Crystal & Case & Theory & Remark & ²H quadrupole coupling constant C_Q [MHz] & Asymmetry ηQ of the quadrupole coupling tensor \\
\hline
amorphous In-Zn oxide (In:Zn = 1:5) & H atom (neighbours Zn at 1.71 Å (which has 3 O), Zn at 1.75 Å (3 O); nearest O at 2.89 and 2.90 Å) at an O vacancy holding one H (charge +1; as H on metal; the missing O was bonded to 4 Zn; nearest metals Zn at 1.8 Å, Zn at 1.8 Å, Zn at 2.4 Å, Zn at 2.9 Å and Zn at 3.1 Å) & r2SCAN & such values missed their lab check, which had only other elements; a learned potential made the glass & 0.044 & 0.79 \\
a-InGaZnO4 (low density, 4.75 g/cc) & H atom (of a hydroxyl; nearest O at 0.974 and 2.06 Å; its O has Zn at 1.95 Å (which has 3 O), In at 2.13 Å (4 O)) at an O vacancy holding two H (charge +2; as one H on metal and a hydroxyl; the missing O was bonded to 2 In and 1 Ga; nearest metals Ga at 1.7 Å, In at 2.0 Å, In at 2.3 Å, In at 3.6 Å and Zn at 4.6 Å) & HSE06 on r2SCAN geometries & such values missed their lab check, which had only other elements; a learned potential made the glass & 0.271 & 0.07 \\